Simulation summary

crystal	space group	system	functional	result
A15 BiNb3	-	-	DFT (PBEsol)	density of states N(E) averaged over approximately E_F ± 0.4 eV 0.660 states/eV per atom
Pd12V	Im-3, no. 204	Pt on the Pd site, 8.33% Pt-doped	DFT-LDA	density of states N(E) averaged over approximately E_F ± 0.4 eV 1.250 states/eV per atom
SSe3Zr5	Cm, no. 8	-	DFT (r2SCAN)	volumetric mass density 6.143 g/cc; ⟨d_NN⟩ 2.714 Å; lattice constant a 14.66 Å; lattice parameter b 3.635 Å; c 10.21 Å; β (conventional cell) 133.9 deg
ordered Sc0.2In0.4Ga0.4N	Cm, no. 8	-	DSH	calculated VBM–CBM gap 2.45 eV